Computed values

TaAlC2 (P4/mmm) | SevenNet-0 (machine-learned potential) (remark: without LO-TO splitting) | highest optical phonon frequency at Γ 758 cm⁻¹